{"formula": "clean Rh(111) surface", "case": "Mo atom (in Cl3MoO; bonded to O and 3 Cl, and to 3 Rh of the surface) of the adsorbed product of the step MoOCl4 → MoOCl3* + Cl*, adsorption density 1.01 nm⁻²", "xc": "PBEsol ΔSCF on r2SCAN+rVV10 geometries", "remark": "not checked against measurements; the product may have lower forms; less sure for a transition metal in a compound", "Mo 3d5/2 CLS after adding the surface's pre-adsorption work function (ref. Mo bonded to O and 4 Cl in MoOCl4 gas) [eV]": -5.09}
{"formula": "hydroxylated monoclinic HfO2(-111), with 2.3 terminal OH and 2.3 bridging OH per nm²", "case": "Mo atom (bonded to 4 N, and to 2 O of the surface) of intact adsorbed Mo(NtBu)2(NMe2)2, coverage 0.57 per nm²", "xc": "HSE06 ΔSCF on r2SCAN+rVV10 geometries", "remark": "not checked against measurements; less sure for a transition metal in a compound", "core-level Mo 3d5/2 binding-energy shift (relative to Mo bonded to 4 N in gaseous Mo(NtBu)2(NMe2)2) [eV]": 0.17}
{"formula": "clean Cu(100) surface", "case": "Mo atom (in C5MoO5; bonded to 5 C, and to 4 Cu of the surface) of reacted Mo(CO)6 (split into C5MoO5 (on Cu) and CO (on Cu)), adsorption density 0.99 nm⁻²", "xc": "r2SCAN ΔSCF on r2SCAN+rVV10 geometries", "remark": "not checked against measurements; other products may be lower; less sure for a transition metal in a compound", "vacuum-referenced Mo 3d5/2 binding-energy shift from Mo bonded to 6 C in gas-phase molybdenum hexacarbonyl (using the adsorbate-free surface's work function) [eV]": -2.26, "initial-state part of the Mo 3d5/2 shift (relative to Mo bonded to 6 C in gaseous hexacarbonylmolybdenum, after adding the adsorbate-free surface's work function) [eV]": 0.08, "final-state (screening) part of the Mo 3d5/2 shift (relative to Mo bonded to 6 C in gaseous hexacarbonylmolybdenum, after adding the adsorbate-free surface's work function) [eV]": -2.34}
{"formula": "amorphous Ta2O5 with a surface OH density of 4.7 nm⁻²", "case": "Mo atom (bonded to 2 O and 2 Cl, and to 2 O of the surface) of intact adsorbed MoO2Cl2, adsorption density 0.79 nm⁻²", "xc": "r2SCAN ΔSCF on r2SCAN+rVV10 geometries", "remark": "not checked against measurements; one small patch, and a learned potential made the glass; the surface is metastable, as it has a lower form; less sure, as electrons probably drifted into a level that the hole pulls down; less sure for a transition metal in a compound", "Mo 3d5/2 BE shift relative to gas-phase MoO2Cl2 (Mo bonded to 2 O and 2 Cl) [eV]": -2.15, "ΔBE_final(Mo 3d5/2) (screening term, vs Mo bonded to 2 O and 2 Cl in gas-phase MoO2Cl2) [eV]": -1.81}